MnS (manganese monosulfide) (P63/mmc), shear strain of +3.38% between the [1-100] and [0001] directions by WC → net magnetic moment μ 0.0 Bohr magnetons per atom